Simulation summary

| Formula | System | Theory | min. Ir-Ir bond distance [Å] | Longest Ir–Ir bond length [Å] | Iridium–carbon bond distance to the adsorbate [Å] |
|---|---|---|---|---|---|
| O-covered Ir(111) (0.25 ML, fcc sites, 2×2) | surface Ir atom (bonded to 9 Ir, and to C of the adsorbate; 1.1 Å below the adsorbate-free surface's top heavy atom) beside intact adsorbed Pt(MeCp)Me3, coverage = 0.98/nm2 | r²SCAN+rVV10 | 2.72 | 2.77 | 2.26 |